{"formula": "reaction BHF(g) + e⁻ → BF⁺(g) + H⁻(g) + e⁻", "xc": "B2GP-PLYP-D3(BJ)//ωB97X-D3(BJ)", "remark": "not checked against measurements", "thermodynamic threshold energy at 0 K [eV]": 12.49}
{"formula": "H elimination from adsorbed cyclo[C(CHCH3)CCHCHCH] to adsorbed cyclo[C(CCH3)CCHCHCH] plus adsorbed H on the Si-terminated NiSi2(111) surface", "xc": "RPBE//rev-vdW-DF2", "forward barrier Ea,fwd, referenced to the adsorbed reactant [eV]": 1.21}
{"formula": "CrCp2 adsorbed on hydroxylated α-Al2O3(0001), with 15.3 bridging OH per nm²", "case": "coverage 0.73 per nm², intact", "xc": "rev-vdW-DF2//r2SCAN+rVV10", "remark": "not checked against measurements", "Ead (negative values indicate attraction to the surface) [eV]": -0.67}
{"formula": "melt-quenched amorphous InGaZnO4 (quench rate 3 K/ps)", "case": "O atom (bonded to 1 Ga and 2 Zn; 3.08 Å from the defect) at an O vacancy holding one H (charge -1; as H on metal; the missing O was bonded to 3 In; nearest metals In at 1.9 Å, In at 1.9 Å, In at 2.0 Å, Zn at 2.9 Å and Ga at 3.5 Å)", "xc": "r2SCAN meta-GGA", "remark": "such values missed their lab check; a learned potential made the glass; metals trap two of the electrons, and in HSE06 such forms are almost never as stable as charge +1; includes a lasting rearrangement of the glass", "electric quadrupole coupling constant C_Q of the O-17 nucleus [MHz]": 5.04, "quadrupolar asymmetry": 0.26}